DFT results

At the r2SCAN+rVV10 level, amorphous Sb–Se (46 at.% Sb and 54 at.% Se) (remark: a learned potential made the glass; this method failed its lab check; its conductivities tend to be low) shows a vibrational thermal conductivity at 600 K in the Allen–Feldman model of 0.181 W/(m K). According to r2SCAN+rVV10, amorphous SiTeS (atomic ratio Si:Te:S = 30:50:20) (remark: a learned potential made the glass; this method failed its lab check; its conductivities tend to be low) has a vibrational thermal conductivity at 600 K in the Allen–Feldman model of 0.119 W/(m K). According to r2SCAN+rVV10, amorphous HfSiZrON (27.5 at.% Hf, 5.4 at.% Si, 2.9 at.% Zr, 50.2 at.% O and 14.1 at.% N) (remark: a learned potential made the glass; this method failed its lab check; its conductivities tend to be low) has a vibrational thermal conductivity at 100 K in the Allen–Feldman model of 0.358 W/(m K), a vibrational thermal conductivity at 150 K in the Allen–Feldman model of 0.487 W/(m K), a vibrational thermal conductivity at 200 K in the Allen–Feldman model of 0.587 W/(m K), a vibrational thermal conductivity at 250 K in the Allen–Feldman model of 0.662 W/(m K), a vibrational thermal conductivity at 400 K in the Allen–Feldman model of 0.788 W/(m K) and a vibrational thermal conductivity at 500 K in the Allen–Feldman model of 0.829 W/(m K). According to r2SCAN+rVV10, amorphous Si–Te (37 at.% Si and 63 at.% Te) (remark: a learned potential made the glass; this method failed its lab check; its conductivities tend to be low) has a vibrational thermal conductivity at 100 K in the Allen–Feldman model of 0.107 W/(m K), a vibrational thermal conductivity at 150 K in the Allen–Feldman model of 0.114 W/(m K), a vibrational thermal conductivity at 200 K in the Allen–Feldman model of 0.118 W/(m K), a vibrational thermal conductivity at 250 K in the Allen–Feldman model of 0.120 W/(m K), a vibrational thermal conductivity at 400 K in the Allen–Feldman model of 0.123 W/(m K) and a vibrational thermal conductivity at 500 K in the Allen–Feldman model of 0.124 W/(m K). At the r2SCAN+rVV10 level, amorphous titanium barium niobium oxide (Ba/(Ti+Ba+Nb) = 0.31, Nb/(Ti+Ba+Nb) = 0.31) (remark: a learned potential made the glass; this method failed its lab check; its conductivities tend to be low) shows a vibrational thermal conductivity at 600 K in the Allen–Feldman model of 0.704 W/(m K). According to r2SCAN+rVV10, amorphous hafnium yttrium niobium zirconium oxide (Y/(Hf+Y+Nb+Zr) = 0.2, Nb/(Hf+Y+Nb+Zr) = 0.16, Zr/(Hf+Y+Nb+Zr) = 0.06) (remark: a learned potential made the glass; this method failed its lab check; its conductivities tend to be low) has a vibrational thermal conductivity at 100 K in the Allen–Feldman model of 0.421 W/(m K), a vibrational thermal conductivity at 150 K in the Allen–Feldman model of 0.587 W/(m K), a vibrational thermal conductivity at 200 K in the Allen–Feldman model of 0.711 W/(m K), a vibrational thermal conductivity at 250 K in the Allen–Feldman model of 0.801 W/(m K), a vibrational thermal conductivity at 400 K in the Allen–Feldman model of 0.945 W/(m K) and a vibrational thermal conductivity at 500 K in the Allen–Feldman model of 0.990 W/(m K). According to r2SCAN+rVV10, amorphous titanium aluminum oxide (Al/(Ti+Al) = 0.29) (remark: a learned potential made the glass; this method failed its lab check; its conductivities tend to be low) has a vibrational thermal conductivity at 100 K in the Allen–Feldman model of 0.530 W/(m K), a vibrational thermal conductivity at 150 K in the Allen–Feldman model of 0.800 W/(m K), a vibrational thermal conductivity at 200 K in the Allen–Feldman model of 1.00 W/(m K), a vibrational thermal conductivity at 250 K in the Allen–Feldman model of 1.15 W/(m K), a vibrational thermal conductivity at 400 K in the Allen–Feldman model of 1.39 W/(m K) and a vibrational thermal conductivity at 500 K in the Allen–Feldman model of 1.47 W/(m K). At the r2SCAN+rVV10 level, amorphous Si55Y40B5 oxide (remark: a learned potential made the glass; this method failed its lab check; its conductivities tend to be low) shows a vibrational thermal conductivity at 600 K in the Allen–Feldman model of 0.830 W/(m K). According to r2SCAN+rVV10, amorphous SiAlZrON (20.3 at.% Si, 15.5 at.% Al, 4 at.% Zr, 36.7 at.% O and 23.5 at.% N) (remark: a learned potential made the glass; this method failed its lab check; its conductivities tend to be low) has a vibrational thermal conductivity at 600 K in the Allen–Feldman model of 1.37 W/(m K). At the r2SCAN+rVV10 level, amorphous silicon calcium lanthanum oxide (Ca/(Si+Ca+La) = 0.27, La/(Si+Ca+La) = 0.19) (remark: a learned potential made the glass; this method failed its lab check; its conductivities tend to be low) shows a vibrational thermal conductivity at 600 K in the Allen–Feldman model of 0.786 W/(m K). According to r2SCAN+rVV10, amorphous Al85Hf15 oxide (remark: a learned potential made the glass; this method failed its lab check; its conductivities tend to be low) has a vibrational thermal conductivity at 100 K in the Allen–Feldman model of 0.465 W/(m K), a vibrational thermal conductivity at 150 K in the Allen–Feldman model of 0.748 W/(m K), a vibrational thermal conductivity at 200 K in the Allen–Feldman model of 0.972 W/(m K), a vibrational thermal conductivity at 250 K in the Allen–Feldman model of 1.14 W/(m K), a vibrational thermal conductivity at 400 K in the Allen–Feldman model of 1.42 W/(m K) and a vibrational thermal conductivity at 500 K in the Allen–Feldman model of 1.52 W/(m K). At the r2SCAN+rVV10 level, amorphous Sn–Se (13 at.% Sn and 87 at.% Se) (remark: a learned potential made the glass; this method failed its lab check; its conductivities tend to be low) shows a vibrational thermal conductivity at 100 K in the Allen–Feldman model of 0.119 W/(m K), a vibrational thermal conductivity at 150 K in the Allen–Feldman model of 0.125 W/(m K), a vibrational thermal conductivity at 200 K in the Allen–Feldman model of 0.127 W/(m K), a vibrational thermal conductivity at 250 K in the Allen–Feldman model of 0.128 W/(m K), a vibrational thermal conductivity at 400 K in the Allen–Feldman model of 0.130 W/(m K) and a vibrational thermal conductivity at 500 K in the Allen–Feldman model of 0.130 W/(m K). According to r2SCAN+rVV10, amorphous gallium indium tin zinc oxide (In/(Ga+In+Sn+Zn) = 0.29, Sn/(Ga+In+Sn+Zn) = 0.21, Zn/(Ga+In+Sn+Zn) = 0.19) (remark: a learned potential made the glass; this method failed its lab check; its conductivities tend to be low) has a vibrational thermal conductivity at 600 K in the Allen–Feldman model of 0.892 W/(m K). At the r2SCAN+rVV10 level, amorphous Si81H19 at 2.246 g/cm³ (remark: a learned potential made the glass; this method failed its lab check; its conductivities tend to be low) shows a vibrational thermal conductivity at 600 K in the Allen–Feldman model of 0.669 W/(m K). According to r2SCAN+rVV10, amorphous silicon potassium phosphorus oxide (K/(Si+K+P) = 0.3, P/(Si+K+P) = 0.16) (remark: a learned potential made the glass; this method failed its lab check; its conductivities tend to be low) has a vibrational thermal conductivity at 100 K in the Allen–Feldman model of 0.333 W/(m K), a vibrational thermal conductivity at 150 K in the Allen–Feldman model of 0.422 W/(m K), a vibrational thermal conductivity at 200 K in the Allen–Feldman model of 0.483 W/(m K), a vibrational thermal conductivity at 250 K in the Allen–Feldman model of 0.528 W/(m K), a vibrational thermal conductivity at 400 K in the Allen–Feldman model of 0.611 W/(m K) and a vibrational thermal conductivity at 500 K in the Allen–Feldman model of 0.644 W/(m K). According to r2SCAN+rVV10, amorphous aluminum hafnium silicon oxide (Hf/(Al+Hf+Si) = 0.15, Si/(Al+Hf+Si) = 0.09) (remark: a learned potential made the glass; this method failed its lab check; its conductivities tend to be low) has a vibrational thermal conductivity at 600 K in the Allen–Feldman model of 1.42 W/(m K). At the r2SCAN+rVV10 level, amorphous Si0.461B0.258C0.281:H (11 at.% H, ρ = 2.275 g/cm³) (remark: a learned potential made the glass; this method failed its lab check; its conductivities tend to be low) shows a vibrational thermal conductivity at 100 K in the Allen–Feldman model of 0.382 W/(m K), a vibrational thermal conductivity at 150 K in the Allen–Feldman model of 0.567 W/(m K), a vibrational thermal conductivity at 200 K in the Allen–Feldman model of 0.693 W/(m K), a vibrational thermal conductivity at 250 K in the Allen–Feldman model of 0.778 W/(m K), a vibrational thermal conductivity at 400 K in the Allen–Feldman model of 0.908 W/(m K) and a vibrational thermal conductivity at 500 K in the Allen–Feldman model of 0.947 W/(m K). At the r2SCAN+rVV10 level, amorphous W40Pb22Te38 oxide (remark: a learned potential made the glass; this method failed its lab check; its conductivities tend to be low) shows a vibrational thermal conductivity at 100 K in the Allen–Feldman model of 0.252 W/(m K), a vibrational thermal conductivity at 150 K in the Allen–Feldman model of 0.316 W/(m K), a vibrational thermal conductivity at 200 K in the Allen–Feldman model of 0.360 W/(m K), a vibrational thermal conductivity at 250 K in the Allen–Feldman model of 0.393 W/(m K), a vibrational thermal conductivity at 400 K in the Allen–Feldman model of 0.451 W/(m K) and a vibrational thermal conductivity at 500 K in the Allen–Feldman model of 0.471 W/(m K). According to r2SCAN+rVV10, amorphous lanthanum zirconium oxide (Zr/(La+Zr) = 0.1) (remark: a learned potential made the glass; this method failed its lab check; its conductivities tend to be low) has a vibrational thermal conductivity at 100 K in the Allen–Feldman model of 0.425 W/(m K), a vibrational thermal conductivity at 150 K in the Allen–Feldman model of 0.548 W/(m K), a vibrational thermal conductivity at 200 K in the Allen–Feldman model of 0.623 W/(m K), a vibrational thermal conductivity at 250 K in the Allen–Feldman model of 0.671 W/(m K), a vibrational thermal conductivity at 400 K in the Allen–Feldman model of 0.737 W/(m K) and a vibrational thermal conductivity at 500 K in the Allen–Feldman model of 0.755 W/(m K). According to r2SCAN+rVV10, a-Hf–La–Zr–O–N (20.9 at.% Hf, 15 at.% La, 3.6 at.% Zr, 38.7 at.% O and 21.8 at.% N) (remark: a learned potential made the glass; this method failed its lab check; its conductivities tend to be low) has a vibrational thermal conductivity at 100 K in the Allen–Feldman model of 0.392 W/(m K), a vibrational thermal conductivity at 150 K in the Allen–Feldman model of 0.522 W/(m K), a vibrational thermal conductivity at 200 K in the Allen–Feldman model of 0.616 W/(m K), a vibrational thermal conductivity at 250 K in the Allen–Feldman model of 0.683 W/(m K), a vibrational thermal conductivity at 400 K in the Allen–Feldman model of 0.786 W/(m K) and a vibrational thermal conductivity at 500 K in the Allen–Feldman model of 0.817 W/(m K). At the r2SCAN+rVV10 level, amorphous tin gallium oxide (Ga/(Sn+Ga) = 0.49) (remark: a learned potential made the glass; this method failed its lab check; its conductivities tend to be low) shows a vibrational thermal conductivity at 100 K in the Allen–Feldman model of 0.454 W/(m K), a vibrational thermal conductivity at 150 K in the Allen–Feldman model of 0.613 W/(m K), a vibrational thermal conductivity at 200 K in the Allen–Feldman model of 0.723 W/(m K), a vibrational thermal conductivity at 250 K in the Allen–Feldman model of 0.800 W/(m K), a vibrational thermal conductivity at 400 K in the Allen–Feldman model of 0.924 W/(m K) and a vibrational thermal conductivity at 500 K in the Allen–Feldman model of 0.962 W/(m K). At the r2SCAN+rVV10 level, amorphous Ge–Te (24 at.% Ge and 76 at.% Te) (remark: a learned potential made the glass; this method failed its lab check; its conductivities tend to be low) shows a vibrational thermal conductivity at 100 K in the Allen–Feldman model of 0.117 W/(m K), a vibrational thermal conductivity at 150 K in the Allen–Feldman model of 0.121 W/(m K), a vibrational thermal conductivity at 200 K in the Allen–Feldman model of 0.122 W/(m K), a vibrational thermal conductivity at 250 K in the Allen–Feldman model of 0.123 W/(m K), a vibrational thermal conductivity at 400 K in the Allen–Feldman model of 0.124 W/(m K) and a vibrational thermal conductivity at 500 K in the Allen–Feldman model of 0.124 W/(m K). According to r2SCAN+rVV10, amorphous silicon barium niobium oxide (Ba/(Si+Ba+Nb) = 0.29, Nb/(Si+Ba+Nb) = 0.23) (remark: a learned potential made the glass; this method failed its lab check; its conductivities tend to be low) has a vibrational thermal conductivity at 100 K in the Allen–Feldman model of 0.315 W/(m K), a vibrational thermal conductivity at 150 K in the Allen–Feldman model of 0.401 W/(m K), a vibrational thermal conductivity at 200 K in the Allen–Feldman model of 0.459 W/(m K), a vibrational thermal conductivity at 250 K in the Allen–Feldman model of 0.502 W/(m K), a vibrational thermal conductivity at 400 K in the Allen–Feldman model of 0.578 W/(m K) and a vibrational thermal conductivity at 500 K in the Allen–Feldman model of 0.606 W/(m K). At the r2SCAN+rVV10 level, amorphous Si:H (7.1 at.% H, ρ = 2.4 g/cm³) (remark: a learned potential made the glass; this method failed its lab check; its conductivities tend to be low) shows a vibrational thermal conductivity at 600 K in the Allen–Feldman model of 0.783 W/(m K).